| Crystal | System | Method | Remark | Result |
|---|---|---|---|---|
| bond scission of adsorbed CH$_{3}$C(O)O that gives CH$_{3}$CO* and O* on copper (111) | - | RPBE//rev-vdW-DF2 | - | reaction barrier measured from the adsorbed reactant 2.15 eV |
| the reaction Ir(C2H4)2* → Ir(C2H4)* + C2H4* on Ir(111) | - | rev-vdW-DF2 | this method missed its lab check | reaction barrier measured from the adsorbed reactant 0.26 eV |
| reaction Ru(C6H6)(chd)* → Ru(cyclo[CH2CHCHCHCHCH])(C6H6)* + H* on Ru(0001) precovered with 3.8 NH per nm² | 1.59 nm² cell, chd: 1,3-cyclohexadiene | optB88-vdW//rev-vdW-DF2 | the same calculation in rev-vdW-DF2 missed its lab check on clean surfaces' barriers | reaction barrier measured from the adsorbed reactant 1.03 eV; TS energy shift, covered minus clean surface, gas-referenced 0.49 eV |
| the reaction Ru(CH3C(CH2)CH3)Cl(CO)3* → RuCl(CO)3* + CH3C(CH2)CH3* on Al-terminated RuAl(100) | - | RPBE//rev-vdW-DF2 | only an estimate, as no saddle converged | reaction barrier measured from the adsorbed reactant 0.12 eV |
| cyclo[CCCHCHCH]* → CCHCHCHC* on Al-terminated Al$_{3}$Ta(110) | - | RPBE//rev-vdW-DF2 | - | reaction barrier measured from the adsorbed reactant 0.82 eV |
| the reaction CH3C* → CH3* + C* on Rh(211) | - | RPBE//rev-vdW-DF2 | - | reaction barrier measured from the adsorbed reactant 1.48 eV |
| bond scission of adsorbed MoOF that gives MoF* and O* on molybdenum (110) | - | r²SCAN+rVV10//rev-vdW-DF2 | the same calculation in rev-vdW-DF2 missed its lab check | reaction barrier measured from the adsorbed reactant 0.67 eV |
| elementary step CH$_{2}$NH* + * → CHNH* + H* on CoSi$_{2}$(111) with Si termination | - | r²SCAN+rVV10//rev-vdW-DF2 | the same calculation in rev-vdW-DF2 missed its lab check | reaction barrier measured from the adsorbed reactant 0.94 eV; apparent activation barrier, referenced to the gas-phase reactant -0.96 eV |
| CH$_{3}$NH$_{2}$* → CH$_{3}$NH* + H* on the Si-terminated tetragonal MoSi$_{2}$(112) surface | - | rev-vdW-DF2 | this method missed its lab check | reaction barrier measured from the adsorbed reactant 0.91 eV; apparent activation barrier, referenced to the gas-phase reactant -0.34 eV |
| the reaction Ti(NH2)I4* → Ti(HI)(NH)I3* on N/Ti-terminated TiN(100) | - | optB88-vdW//rev-vdW-DF2 | the same calculation in rev-vdW-DF2 missed its lab check; further bonds break past the saddle | reaction barrier measured from the adsorbed reactant 1.22 eV |
| reaction Mo((CH3)3CNH)(NH2)* → Mo((CH3)3CN)(NH2)* + H* on Mo/N-terminated β-Mo2N(001) | - | RPBE//rev-vdW-DF2 | the program warned about an electronic state; the barrier may be too low, as DFT didn't follow the whole path | reaction barrier measured from the adsorbed reactant 1.01 eV |
| SiI$_{2}$N(CH$_{3}$)$_{2}$* → SiIN(CH$_{3}$)$_{2}$* + I* on C49 TiSi$_{2}$(021) (Si-terminated, a < c < b setting) | - | r²SCAN+rVV10//rev-vdW-DF2 | the same calculation in rev-vdW-DF2 missed its lab check | reaction barrier measured from the adsorbed reactant 0.23 eV |